At the LAK ΔSCF on r2SCAN geometries level, an O atom (neighbours In at 2.11 Å (which has 5 O), In at 2.14 Å (5 O), In at 2.25 Å (5 O), In at 2.55 Å (5 O); 2.35 Å from the defect) at an O vacancy (charge +2; the missing O was bonded to 3 In; nearest metals In at 2.2 Å, In at 2.3 Å, In at 2.4 Å, Ga at 3.6 Å and Ga at 3.8 Å) in amorphous In-Ga-O with In:Ga = 3:1 (remark: not checked against measurements; a learned potential made the glass; includes a lasting rearrangement of the glass; without the cell's charged background, about 0.2 eV higher per unit of positive charge) shows an O 1s binding energy relative to the average for oxygen in the defect-free film of 0.72 eV. According to PBEsol on HSE06 geometries, Hf on Zr's site next to La on Zr's site in monoclinic ZrO2 in P21/c (charge 0, spin 1/2, about C1 symmetry, nucleus: O with 1 Hf at 2.04 Å, 1 O at 2.11 Å, 1 Zr at 2.12 Å and 1 La at 2.38 Å, with the most spin) (remark: a lower, rearranged state exists) has a ¹⁷O A_iso of -36.3 MHz, an anisotropic part b of the ¹⁷O hyperfine interaction (A∥ = a_iso + 2b) of -66.2 MHz, a ¹⁷O quadrupolar coupling constant CQ of -6.33 MHz and a net unpaired spin inside the atomic Voronoi polyhedron of 0.415 electrons. At the r2SCAN+rVV10//rev-vdW-DF2 level, Al(CH3)3* → Al(CH3)2* + CH3* on Al/Al3Ta(110) (Al-terminated substrate, 17.2 added Al/nm²) (slab cell with a surface area of 1.4 nm²) (remark: this method puts whole depositions too far uphill; the surface itself rearranges) shows a reaction energy at infinite separation of the adsorbed species of 0.00 eV. At the rev-vdW-DF2 level, CH3CH2CCHCCHCH adsorbed on Co/Si-terminated CoSi2(110) shows a d(C_ads–Si_surf), shortest of 1.87 Å, a d(C_ads–Co_surf), shortest of 2.08 Å and a longest C–C bond in the adsorbed species of 1.53 Å. At the r2SCAN+rVV10 level, the reaction Cu(PMe3)* + Cl* → Cu vacancy + CuCl(PMe3)(g) at a top Cu atom (originally bonded to 3 Cl) on (110) facet of CuCl (1.60 nm² slab cell) (remark: not checked against measurements; the whole slab distorted, so it may not be the real surface) shows an etch product desorption energy of 2.02 eV. At the rev-vdW-DF2 level, a stack of MoS2, WS2 and WS2 (bottom to top) in AbA BcB CbC stacking (sites lettered from the bottom, anions in capitals, strained to a common lattice) (remark: not checked against measurements; this method probably binds layers somewhat too strongly) shows an interlayer binding energy per interface of 22.60 meV Å⁻². At the r2SCAN meta-GGA level, a defect pair of a vacancy on the indium sublattice and substitutional gallium on the indium site in c-In2O3 (ground-state configuration in each charge state) (remark: the supercell may bias an open shell's anisotropy; not checked against measurements) shows a lower bound over defect orientations of the formation energy change per unit tensile biaxial strain in the (001) plane, defect charge 0 of 57 meV/%, a largest (most positive or least negative) strain derivative of the formation energy among defect orientations, (001) biaxial tension, q = 0 of 79 meV/%, a strain derivative of the defect formation energy for uniaxial stress along [110] (tensile strain positive), charge state 0, minimum over defect orientations of -22 meV/% and a strain derivative of the defect formation energy for uniaxial stress along [110] (tensile strain positive), charge state 0, maximum over defect orientations of 73 meV/%. According to TASK, C_2O≡Si• near the interface of SiO2 on 3C-SiC(001) (0.8 Å into the 3C-SiC from interface 2) (remark: one site in one model; one charge is only metastable; the same calculation in HSE06 failed its lab check) has a transition level above valence band of 3C-SiC (0/-1) of 2.77 eV. At the HSE06 on r2SCAN geometries level, a Zn atom (bonded to 4 O; to 5 O without the defect; 3.58 Å from the defect) at interstitial H (charge -1; as H on metal; nearest metals In at 2.0 Å, In at 2.1 Å, In at 2.8 Å, In at 3.0 Å and Zn at 3.0 Å) in amorphous In-Zn-O with In:Zn = 2:1 (remark: such values missed their lab check; a learned potential made the glass; usually not the lowest form at this charge; includes a lasting rearrangement of the glass) shows a C_Q (e²qQ/h) of ⁶⁷Zn of -24.9 MHz. At the DD-PBE0 on HSE06 geometries level, a defect pair of substitutional calcium on the aluminum site and substitutional boron on the aluminum site in 2H-AlN (charge +1, spin 1, about C1 symmetry, nucleus: Al with 4 N at 1.84 to 1.92 Å, 1.88 Å from the atom with the most spin) (remark: the isotropic part lacks core polarization) shows an isotropic hyperfine parameter a for ²⁷Al of -25.8 MHz and a ²⁷Al dipolar hyperfine coupling b (A∥ = a_iso + 2b) of 1.07 MHz. According to a mean-field microkinetic model on optB88-vdW//rev-vdW-DF2 (worse than guessing on published processes), thermal ALD of TaN on N-terminated ε-TaN(10-11) from TaI5, then NH3, then H2 (doses: 10 Pa for 2 s then 100 Pa for 10 s then 100 Pa for 10 s, with 5 s purges) (remark: this model missed its lab check; the model lacks some of a nitride's states, so a lack of growth may be false; no growth of TaN; that may be false, as this functional puts deposition too far uphill; the outcome rests on a by-product's vapour pressure, which is very unsure) has a net N deposition per ALD cycle at 200 °C of 0.00 atoms/nm² and a net Ta deposition per ALD cycle at 200 °C of 0.00 atoms/nm². At the rev-vdW-DF2 level, the elementary step Al(CH3)ClF* → Al(CH3)F* + Cl* on D0₂₃-type ZrAl3(110) with Al termination (remark: this method missed its lab check) shows a forward barrier Ea,fwd, referenced to the adsorbed reactant of 0.14 eV and a saddle-point energy with respect to the gaseous reactant of -1.85 eV. At the RPBE//r2SCAN+rVV10 level, the reaction SiCl3CH3(g) → SiCl2CH3* + Cl* (dissociative adsorption; SiCl2CH3 goes to the C atom and Cl to the Si atom) at two bonded surface atoms (bare Si and bare C) on otherwise H-covered 4H-SiC(11-20) (1.07 nm² cell) (remark: r2SCAN+rVV10 missed its lab check on barriers) shows a forward barrier from the adsorbed state of 0.85 eV, a transition-state energy relative to the separated reactants of 1.07 eV, a reverse activation energy of 0.94 eV and an overall barrier Eb (biggest climb from any state to a downstream state in the energy diagram) of 1.07 eV. According to rev-vdW-DF2, the reaction AlH3(N(CH3)3)* → AlH2(N(CH3)3)* + H* on Rh(111) precovered with 1.9 acac per nm² (1.57 nm² cell, acac: acetylacetonate) (remark: this method missed its lab check on clean surfaces' barriers; the top lies below the separated reactants or products) has a saddle-point energy with respect to the gaseous reactant of -3.70 eV. According to r2SCAN+rVV10 with PBEsol's Born charges and ε∞, Zr-site co-substituted BaZrO3 perovskite (1 Mg + 1 W, 8-f.u. cell) (lowest-energy arrangement among those sampled, no residual stress, space group C2/m, pseudocubic axes a ≤ b ≤ c, single domain, 0 K, constant-strain conditions) (remark: this method missed its lab check; its symmetry isn't settled) has a lowest principal static dielectric constant of 44.0, a principal static dielectric constant ε2 (ε1 ≤ ε2 ≤ ε3) of 106 and a static relative permittivity εr (maximum principal value) of 111. At the ωB97X-D3(BJ) level, the transition state of the gas-phase ligand exchange Cu(acac)2 + Si2H6 → CuH(acac) + CH3C(O)CHC(CH3)OSiH2SiH3 (doublet path; acac: acetylacetonate) shows a bond-breaking Cu···O distance of 2.05 Å, a MBO of the breaking Cu–O bond of 0.41, a bond-breaking Si···H distance of 1.73 Å, a MBO of the breaking Si–H bond of 0.39, a forming Cu–H bond length of 1.60 Å and a Mayer bond order of the developing copper–hydrogen bond of 0.54. According to BEEF-vdW on rescaled rev-vdW-DF2 geometries, Mg in place of one Ni atom 4.3 Å below the Al-terminated NiAl(100) surface (remark: the same calculation in rev-vdW-DF2 missed its lab check on pure metals; the clean slab may be magnetic) has an E_f(Mg_Ni) vs. solid Mg and FM bulk Ni of 2.11 eV. According to PBEsol ΔSCF on r2SCAN+rVV10 geometries, a surface Hf atom (bonded to 4 O and 2 F, and to P of the adsorbate; 1.0 Å below the adsorbate-free surface's top heavy atom) beside intact adsorbed PH3 on monoclinic HfO2 with a fluorinated (001) face carrying bridging fluorine at an areal density of 7.6 nm⁻² (θ = 0.95 nm⁻²) (remark: its lab check passed, but had no case like this; one of several forms of this termination; the surface is metastable, as it has a lower form; its calibration, in a metal, may not carry over; less sure for a transition metal in a compound) has a Hf 4f7/2 core ionization energy (relative to the vacuum level of the surface with no adsorbate, calibrated using one experimental peak) of 22.17 eV. At the r2SCAN ΔSCF on r2SCAN+rVV10 geometries level, an O atom (in CO; bonded to C) of reacted COS (split into CO (on Co) and S (on Co)) on adsorbate-free Co (0001) facet (θ = 1.19 nm⁻²) (remark: not checked against measurements; other products may be lower) shows a ΔBE(O 1s) vs. O bonded to C in COS(g) (adsorbate-free surface work function Φ added) of -4.65 eV, an O 1s BE shift, initial-state part (adsorbate-free surface WF added, reference: O bonded to C in gas-phase COS) of -0.59 eV and an electronic relaxation part of the work-function-corrected oxygen 1s XPS shift vs. O attached to C in COS vapour (Φ of the adsorbate-free surface added) of -4.06 eV. According to r2SCAN meta-GGA, an O atom (bonded to 3 In; 1.83 Å from the defect) at interstitial H (charge +1; as a hydroxyl; nearest metals In at 2.5 Å, In at 2.5 Å, In at 2.6 Å, In at 2.9 Å and Ga at 3.0 Å) in amorphous In-Ga-O with In:Ga = 2:1 (remark: such values missed their lab check; a learned potential made the glass) has a NQCC C_Q for ¹⁷O of 4.67 MHz and an asymmetry parameter η of the electric field gradient tensor of 0.20. According to r2SCAN meta-GGA, an O atom (bonded to 1 Si at 1.62 Å, 1 Al at 1.82 Å and 1 Ti at 2.23 Å; bonded to the added Al; 2.2 Å into the amorphous SiO2 from the electrode's outer plane) at Al on N's site (2.0 Å into the amorphous SiO2 from the electrode's outer plane) in a stack of TiN(001)/a-SiO2/TiN(001) (+1.7 O/nm²) (remark: one small model of the interface; atoms move off their sites) has a ground-state atoms-in-molecules (AIM) charge on O of -1.69 e and an increase in electron population on the core-hole atom from states within about 1 eV of the Fermi energy of 0.00. According to RPBE on r2SCAN geometries, In_Ru substitutional defect in amorphous Ru50Ti50 (mean of the per-site values) (remark: the same calculation in r2SCAN missed its lab check; a learned potential made the glass; some hops end in hardly any well; sites were chosen for an easy hop of the host's atom) has a vacancy-hop activation energy relative to Ru self-diffusion (migration barrier difference minus binding energy) of -0.56 eV. At the r2SCAN+rVV10 level, the SF6/Cu2O(111) adsorption system with a bare substrate (molecular adsorbate, areal density 0.81 nm⁻²) (remark: not checked against measurements; at best metastable, as a reacted form is lower in r2SCAN+rVV10) shows an adsorption energy E_ads (negative = exothermic) of -0.36 eV. At the ωB97M-V//ωB97X-D3(BJ) level, the gas-phase dissociative electron attachment e⁻ + AsMe2(NiPr2) → AsMe2 + NiPr2⁻ (remark: not checked against measurements) shows a thermochemical onset at 0 K of 1.62 eV.